r²SCAN with a full core hole run on amorphous In-Zn oxide (In:Zn = 1:1), O atom (neighbours Zn at 1.96 Å (which has 4 O), In at 2.11 Å (5 O), In at 2.17 Å (4 O), In at 2.37 Å (6 O); 2.52 Å from the defect) at an O vacancy (charge +2; the missing O was bonded to 4 In; nearest metals In at 2.2 Å, In at 2.3 Å, In at 2.4 Å, In at 2.8 Å and Zn at 3.2 Å) (remark: such values missed their lab check; a learned potential made the glass) finished: defect-induced shift of the same atom's O K-edge onset = 0.66 eV, O K-edge absorption centroid shift relative to the same atom without the defect = -0.41 eV
transition-state theory on rev-vdW-DF2 with r²SCAN+rVV10's prefactor run on isolated In atom adsorbed on the basal plane of single-layer 1T-ZrS₂ (remark: the same calculation in r2SCAN+rVV10 missed its lab check on barriers) finished: rate constant k_hop(25 °C) per path, easiest direction = 2.2e+10 s⁻¹, rate constant k_hop(100 °C) per path, easiest direction = 4.9e+10 s⁻¹
RPBE on r²SCAN geometries run on orthorhombic TiSi₂ (space group Cmcm), zinc diffusing interstitially, b > c > a (remark: not checked against measurements) finished: migration barrier Em (∥ [100]) = 1.39 eV, barrier to migration parallel to the (010) plane = 1.48 eV, 3D migration barrier = 2.18 eV, dissolution energy of Zn at the rate-limiting saddle point (reference: bulk zinc) = 4.93 eV
optB88-vdW//rev-vdW-DF2 run on the reaction HCOOH* → COOH* + H* on Mo(321) precovered with 1.8 acac per nm², 1.67 nm² cell, acac: acetylacetonate (remark: the same calculation in rev-vdW-DF2 missed its lab check on clean surfaces' barriers; the layer has a lower arrangement that the search missed) finished: ETS − EIS, with the adsorbed reactant as initial state = 0.29 eV, Ea,rev (from separately adsorbed products) = 0.92 eV
optB86b-vdW run on antiparallel bilayer of Sb2Te3 sliding from AbCaB CbAcB to AbCaB AcBaC stacking, bottom-up stacking notation, uppercase anions (remark: not checked against measurements) finished: lattice parameter fixed to that of the isolated monolayer = 4.267 Å, change in the vacuum-to-vacuum electric potential difference, top minus bottom = -112.1 mV, magnitude of ΔP_2D/2 on switching (out-of-plane dipole per unit area) = 0.496 pC/m, 2D stiffness coefficient C11 of a single layer = 60.8 N/m, 2D stiffness coefficient C12 of a single layer = 15.9 N/m
PBE0-D3(BJ)//ωB97X-D3(BJ) run on bimolecular gas-phase insertion step GeH₂ + Si(CH₃)₄ → CH₃GeH₂Si(CH₃)₂CH₃ (remark: the same calculation in ωB97M-V missed its lab check on activation energies) finished: activation enthalpy at 298 K relative to the separated reactants on the singlet surface = 49.0 kJ mol⁻¹
ωB97X-D3(BJ) run on gas-phase protonolysis WOCl₄ + CH₃CH(CH₃)OH → WO(CH₃CH(CH₃)O)Cl₃ + HCl finished: internuclear separation of the reacting W–Cl bond in the first reactant = 2.28 Å, Mayer bond order in reactant 1 of the W–Cl bond involved in the reaction = 1.10, net charge on the W atom in reactant 1 by Hirshfeld partitioning = 0.69 e, R_H–O (reacting bond in reactant 2) = 0.96 Å, Mayer bond order (MBO) of the reactive H–O bond in the second reactant = 0.98
r²SCAN+rVV10 run on bare iridium (111) substrate, band of the bend of CH bonded to two C and Pt (mixed with the C-C stretch of CH bonded to two C and Pt; the highest in wavenumber of 4 such; one mode per cell) at the reacting site after the step Pt(MeCp)Me3 → Pt(MeCp)Me2* + Me*, lateral cell size 1.0 nm² (remark: not checked against measurements; other bonds also changed, which the equation doesn't show; the product may have lower forms) finished: IR intensity per cell from the dynamic dipole normal to the surface = 0.3 km/mol
PBEsol ΔSCF on r²SCAN+rVV10 geometries run on bare monoclinic ZrO2(-111), surface Zr atom (bonded to 5 O, and to C of the adsorbate; 0.9 Å below the adsorbate-free surface's top heavy atom) beside the adsorbed product of the step ZnEt* → Zn* + Et* (earlier: ZnEt2 dissociates at its bond to Et), coverage 0.75 per nm² (remark: its lab check passed, but had no case like this; its calibration, in a metal, may not carry over; the product may have lower forms; less sure for a transition metal in a compound) finished: BE(Zr 3d5/2) relative to E_vac of the surface prior to adsorption (single-line experimental calibration) = 186.35 eV
r2SCAN run on sapphire (Al₂O₃), pair made of substitutional carbon on the aluminum site and substitutional germanium on the aluminum site, ground-state configuration in each charge state (remark: not checked against measurements) finished: P_min (q = +2, EF at VBM), lowest principal value of the elastic dipole tensor Pij (P > 0 for expansion) = -4.1 eV, elastic dipole tensor, middle principal component, q = +2, EF at VBM, positive if the defect expands the lattice = -4.1 eV, largest principal value of the elastic dipole tensor in charge state +2 with the Fermi level at the VBM (positive for lattice expansion) = 22.8 eV
HSE06 on r²SCAN geometries run on rhombohedral InGaZnO₄ (R3m) with Pb substituting for 25% of the Ga (3.1×10²¹ dopants per cm³), Ga and Zn on separate crystal planes, periodically arranged neutral dopants, cell fixed to the undoped r2SCAN one, spin-orbit interaction omitted (remark: not checked against measurements; its carriers are neither clearly free nor bound) finished: calculated mean energy of the majority-spin Pb s level in the gap above the valence band edge = 2.47 eV, calculated lowest energy of the majority-spin Pb s-like state in the forbidden gap, measured from the valence-band maximum = 2.29 eV, calculated top of the majority-spin Pb s level in the gap above the valence band edge = 2.71 eV, filling of the majority-spin Pb s level in the gap = 96 %, percentage of the majority-spin Pb s in-gap level residing on the Pb atom = 38 %
r2SCAN run on In-Ga-Zn oxide (amorphous, 3:2:1 metal atomic ratio), O atom (bonded to 3 In and 1 Zn; 2.89 Å from the defect) at an O vacancy (charge 0; the missing O was bonded to 2 In, 1 Ga and 1 Zn; nearest metals Zn at 1.5 Å, Ga at 1.7 Å, In at 2.2 Å, In at 2.7 Å and In at 3.2 Å) (remark: not checked against measurements; a learned potential made the glass; with the core hole its sign may differ) finished: initial-state O 1s core-level binding energy shift relative to the O average in the defect-free film = 0.51 eV, ΔEB(O 1s, initial state) with respect to the same site in the defect-free cell = 0.10 eV
rev-vdW-DF2 run on Ru_6 on hydroxylated monoclinic HfO₂(1̄11), terminal OH density 2.3 nm⁻², bridging OH density 2.3 nm⁻², minimum-energy configuration found, non-reacted with the surface (remark: the same calculation in r2SCAN+rVV10 missed its lab check; the intact adatom is only metastable; rests on an intact structure that is metastable against reacting with the surface) finished: Eb/n relative to isolated adatoms (positive = attractive) = 1.89 eV, E_(N−1) + E1 − EN (adsorbed clusters and isolated adatom) = 3.06 eV
PBEsol run on isolated Zr adatom at the A step of stepped Os(0001) (square microfacet) finished: energy at the lower step edge relative to the terrace = -1.402 eV
r²SCAN + T-matrix and Boltzmann transport run on c-BN, substitutional copper on the boron site, defect charge -1, spin moment 1 μB, 1×10²⁰ defects per cm³, phonon-electron scattering not included (remark: this method missed its lab check on dopants that give free carriers; leaves out scattering by the defect's spin or reorientation; rough, as its electronic state depends on the k-points; the force constants are rough) finished: κ_lat at 300 K with the defects modeled as pure mass disorder = 366 W/m-K
DD-PBE0 on HSE06 geometries run on diamond cubic Si, pair made of gold at a substitutional site and gallium at a substitutional site, charge -1, spin 1/2, about Cs symmetry, nucleus: Si with 3 Si at 2.34 to 2.37 Å and 1 Ga at 2.39 Å, 4.49 Å from the atom with the most spin, mean of 2 alike (remark: the isotropic part lacks core polarization) finished: ²⁹Si isotropic hyperfine coupling constant = -11.2 MHz, ²⁹Si anisotropic HFCC A_aniso (A∥ = A_iso + 2A_aniso) = -2.93 MHz